First-principles data

HfTaSe4 (space group C2/m), sheet, 2 layers | DFT (PBE) (remark: doubtful) | N(E) within ~0.2 eV of EF 0.377 states/eV per atom
(010)-oriented Si2CGe surface (space group No. 8), 5.1 Å thick film | DFT (LDA) | N(E) within ~0.2 eV of EF 0.403 states/eV per atom
HfZrSe2Te2 (space group No. 6), 2D sheet, thickness 1 layer | rev-vdW-DF2 | N(E) within ~0.2 eV of EF 0.204 states/eV per atom
(11-20)-oriented BeGePAs surface (space group No. 160), 9.4 Å thick film | DFT (LDA) (remark: doubtful) | N(E) within ~0.2 eV of EF 0.058 states/eV per atom
TaSnSe4 (space group P2/m) | optB88-vdW | N(E) within ~0.2 eV of EF 0.448 states/eV per atom
(100)-oriented WGe2 surface (space group No. 139), 8.3 Å thick film | DFT (PBEsol) | N(E) within ~0.2 eV of EF 0.515 states/eV per atom
(110)-oriented fluorite-type Al2Cu surface, 6.1 Å thick film | PBE+D3 (remark: doubtful) | N(E) within ~0.2 eV of EF 0.407 states/eV per atom
dhcp Al (space group P63/mmc), (0001) surface, 6.9 Å film | DFT (r2SCAN) (remark: doubtful) | N(E) within ~0.2 eV of EF 0.259 states/eV per atom
(010)-oriented Pt2S2SeTe surface (space group No. 8), 5.6 Å thick film | DFT (PBE) (remark: doubtful) | N(E) within ~0.2 eV of EF 0.428 states/eV per atom
WNi (space group No. 123) | DFT (LDA) | N(E) within ~0.2 eV of EF 0.918 states/eV per atom
(110)-oriented TiMoSi4 surface (space group No. 22), 8.1 Å thick film | DFT (LDA) | N(E) within ~0.2 eV of EF 0.503 states/eV per atom
PtTe (space group R-3m), sheet, 2 layers | DFT (r2SCAN) | N(E) within ~0.2 eV of EF 0.437 states/eV per atom
VNbC2 (space group R-3m), (10-10) surface, 3.6 Å film | DFT (PBE) | N(E) within ~0.2 eV of EF 0.583 states/eV per atom
Ag, (0001) film, about 7 Å thick, with Cu for the outermost Ag | WC | N(E) within ~0.2 eV of EF 0.350 states/eV per atom
(101)-oriented ThCr2Si2-type BaRu2As2 surface, 7.9 Å thick film | DFT (r2SCAN) | N(E) within ~0.2 eV of EF 0.812 states/eV per atom
CdI2-type FeBr2 (space group P-3m1), sheet, 2 layers | DFT (LDA) | N(E) within ~0.2 eV of EF 0.870 states/eV per atom | DOS spin polarization near EF -99.98 % | largest on-site spin moment 3.410 μB